Calculated properties

WV2IrO8 in Imm2, no. 44, Sc-for-vanadium substitution (site 2 of 2), 1-in-6 replacement
functional: BLYP
remark: doubtful: it includes the strain energy of another functional's geometry
substitution energy: -2.61 eV

HfZrTiPdNi3As4 in P1, no. 1, P-for-As substitution (5-fold site), 1-in-12 replacement
functional: PBEsol
substitution energy: -0.53 eV

La2Rh3Zn in R-3m, Al substituting for Zn, 1 in 4
functional: HSE06
substitution energy: -1.20 eV

Zr3W3Al2C4 in P3m1, no. 156, Nb-for-Zr substitution (site 2 of 3), 1-in-12 replacement
functional: r2SCAN+SOC
remark: doubtful: it includes the strain energy of another functional's geometry
substitution energy: 0.43 eV

TiMoNi4Si9 in Cm, no. 8, Cu-for-Ni substitution (site 4 of 4), 1-in-12 replacement
functional: r2SCAN+rVV10
substitution energy: 1.92 eV

Ni3ZnC in Pm-3m, no. 221, Si-for-C substitution, 1-in-8 replacement
functional: LDA
remark: doubtful: it includes the strain energy of another functional's geometry
substitution energy: 0.53 eV

CaY2Cu2Al7 in R-3m, no. 166, Cd-for-Al substitution (6-fold site), 1-in-28 replacement
functional: LDA
remark: doubtful: it includes the strain energy of another functional's geometry
substitution energy: 0.48 eV

Ru7B3 in P63mc, Cd substituting for Ru (site 1 of 3), 1 in 28
functional: PBEsol
substitution energy: 1.58 eV

PdNiGe in P4/nmm, no. 129, Ga-for-Ni substitution, 1-in-8 replacement
functional: r2SCAN
substitution energy: 2.01 eV

Ta2Sn in I4/mmm, no. 139, Ti-for-Ta substitution, 1-in-18 replacement
functional: PET-OMAD-S (machine-learned potential)
substitution energy: -0.53 eV

InGaTe2, Ni substituting for In in a sheet, 1 in 9
functional: r2SCAN+rVV10
remark: doubtful: it includes the strain energy of another functional's geometry
substitution energy: 1.86 eV

K2HgSiTe4 in I-42m, no. 121, Al-for-Hg substitution, 1-in-4 replacement
functional: rev-vdW-DF2
remark: doubtful: it includes the strain energy of another functional's geometry
substitution energy: -0.61 eV

Pd3Se4 in R-3m, Te substituting for Se (site 1 of 2), 1 in 16
functional: r2SCAN+D3(BJ)
substitution energy: -0.03 eV

Ti2GaN in P6_3/mmc, no. 194, Sb-for-Ti substitution, 1-in-16 replacement
functional: HSE06
substitution energy: 5.24 eV

In3GaAl4P8 in P3m1, no. 156, B-for-Al substitution (site 2 of 4), 1-in-12 replacement
functional: PBEsol
substitution energy: 1.96 eV

YSc2In3Te6 in C2/m, Sb substituting for Te (site 1 of 2), 1 in 18
functional: r2SCAN+rVV10+SOC
remark: doubtful: it includes the strain energy of another functional's geometry
substitution energy: 0.91 eV

Rb2LiAlH6 in Fm-3m, no. 225, K-for-Rb substitution, 1-in-8 replacement
functional: PET-OMat-S (machine-learned potential)
substitution energy: -0.15 eV

Ca4MgAu in F-43m, no. 216, Al-for-Mg substitution, 1-in-4 replacement
functional: r2SCAN
substitution energy: -0.25 eV

SrMg5In2 in Immm, no. 71, Sn-for-In substitution, 1-in-6 replacement
functional: BEEF-vdW
substitution energy: -0.37 eV

Sn5Ge4Si3 in Cm, no. 8, Tl-for-Sn substitution (next to 1 Ge and 3 Sn), 1-in-15 replacement
functional: SG4
remark: doubtful: it includes the strain energy of another functional's geometry
substitution energy: 0.68 eV

orthorhombic BeSiN2, vanadium-for-Si substitution, 1-in-8 replacement
functional: SevenNet-0 (machine-learned potential)
substitution energy: 1.96 eV

Sc3TlB in R-3m, C substituting for B, 1 in 7
functional: PET-OMat-S (machine-learned potential)
substitution energy: -1.43 eV

CsRbBr2F2 in I4mm, Ba substituting for Rb, 1 in 5
functional: PET-OMat-S+D3(BJ) (machine-learned potential)
substitution energy: -2.77 eV

In7GaP6As2 in P3m1, no. 156, Sn-for-In substitution (site 7 of 7), 1-in-21 replacement
functional: MS0
remark: doubtful: it includes the strain energy of another functional's geometry
substitution energy: 1.07 eV

NaLaHf2O6 in Imm2, no. 44, Zr-for-Hf substitution, 1-in-8 replacement
functional: r2SCAN
remark: doubtful
substitution energy: 0.28 eV

Mn2CoSn in F-43m, no. 216, Cr-for-Mn substitution (next to 4 Mn and 4 Sn), 1-in-16 replacement
functional: MACE-MPA-0 (machine-learned potential)
substitution energy: 0.12 eV

Ta5S8, Nb-for-Ta substitution (site 1 of 3) in a sheet, 1-in-10 replacement
functional: r2SCAN
substitution energy: -0.47 eV

Y2ScAlO6 in R-3, no. 148, Ti-for-Sc substitution, 1-in-4 replacement
functional: SevenNet-l3i5 (machine-learned potential)
substitution energy: 1.40 eV

SrMgTiPt2 in I-4m2, no. 119, Ca-for-Mg substitution, 1-in-5 replacement
functional: PET-MAD-S 1.6 (machine-learned potential)
substitution energy: 0.83 eV

Ba5Ga5Sn in P-6m2, no. 187, Y-for-Ba substitution (14-fold site), 1-in-15 replacement
functional: HSE06
substitution energy: 0.19 eV

Zr3Co8In in P3m1, no. 156, Fe-for-Co substitution (site 2 of 4), 1-in-24 replacement
functional: r2SCAN
substitution energy: 0.00 eV

Rb2Ag4S3 in C2/m, As substituting for S (site 2 of 3), 1 in 12
functional: PBEsol+D3(BJ)
remark: doubtful: it includes the strain energy of another functional's geometry
substitution energy: 1.87 eV